Simulation summary

Within the study of a defect (r2SCAN, along one configuration coordinate), Fe on Si's site in 8H-SiC (P63mc) is found to have a full width at half height of the defect luminescence band at 300 K of 0.34 eV and a HR factor of the defect of 2.3.
Within the study of a defect (r2SCAN+rVV10, along one configuration coordinate), P on Se's site in monoclinic As2Se3 (P21/c) is found to have a full width at half height of the defect luminescence band at 300 K of 0.41 eV and a HR factor of the defect of 55.1.
Within the study of a defect (r2SCAN, along one configuration coordinate), the point defect B_P in SnIn2ZnP4 (I-42m) is found to have a full width at half height of the defect luminescence band at 300 K of 0.25 eV and a HR factor of the defect of 6.1.
Within the study of a defect (r2SCAN, along one configuration coordinate), the point defect Cr_Si in beta-Si3N4 is found to have a full width at half height of the defect luminescence band at 300 K of 0.68 eV and a HR factor of the defect of 7.8.
Within the study of a defect (r2SCAN+rVV10, along one configuration coordinate), the point defect Tl_Mg in NiAs-type MgTe (P6_3/mmc) is found to have a full width at half height of the defect luminescence band at 300 K of 0.28 eV and a HR factor of the defect of 13.0.
Within the study of a defect (r2SCAN, along one configuration coordinate), Mn on Si's site in MgHgSi2As4 (I-4) is found to have a full width at half height of the defect luminescence band at 300 K of 0.29 eV and a HR factor of the defect of 12.3.
The point defect Fe_Cu in Cu2GeTeS2 (Imm2) was studied in the study of a defect (r2SCAN, along one configuration coordinate), where its full width at half height of the defect luminescence band at 300 K equals 0.20 eV and its HR factor of the defect equals 5.1.
N on O's site in brownmillerite Sr2In2O5 (Ima2) was studied in the study of a defect (r2SCAN, along one configuration coordinate), where its full width at half height of the defect luminescence band at 300 K equals 0.54 eV and its HR factor of the defect equals 20.6.
The point defect Pd_Hf in Hf2CN4 (P-3m1) was studied in the study of a defect (r2SCAN, along one configuration coordinate), where its full width at half height of the defect luminescence band at 300 K equals 0.52 eV and its HR factor of the defect equals 11.1.
Within the study of a defect (r2SCAN+rVV10, along one configuration coordinate), Ir on Sn's site in MgZnSn2As4 (I-4) is found to have a full width at half height of the defect luminescence band at 300 K of 0.21 eV and a HR factor of the defect of 8.2.
Ru on As's site in realgar (As4S4) (P21/c) was studied in the study of a defect (r2SCAN+rVV10, along one configuration coordinate), where its full width at half height of the defect luminescence band at 300 K equals 0.29 eV and its HR factor of the defect equals 8.6.
Within the study of a defect (r2SCAN+rVV10, along one configuration coordinate), Zn on Sc's site in Ba3ScBi3 (Cmce) is found to have a full width at half height of the defect luminescence band at 300 K of 0.24 eV and a HR factor of the defect of 18.4.
Cr on Ge's site in Ag2GeS3 (Cmc21) was studied in the study of a defect (r2SCAN, along one configuration coordinate), where its full width at half height of the defect luminescence band at 300 K equals 0.30 eV and its HR factor of the defect equals 8.5.
Within the study of a defect (r2SCAN, along one configuration coordinate), Ga on Ti's site in TiV2O7 (Pa-3) is found to have a full width at half height of the defect luminescence band at 300 K of 0.61 eV and a HR factor of the defect of 9.4.
Within the study of a defect (r2SCAN, along one configuration coordinate), Ta on W's site in WO3 (Pbcm) is found to have a full width at half height of the defect luminescence band at 300 K of 0.57 eV and a HR factor of the defect of 14.2.
Cr on Ag's site in Ag2HgGeSeS3 (Cm) was studied in the study of a defect (r2SCAN, along one configuration coordinate), where its full width at half height of the defect luminescence band at 300 K equals 0.26 eV and its HR factor of the defect equals 7.2.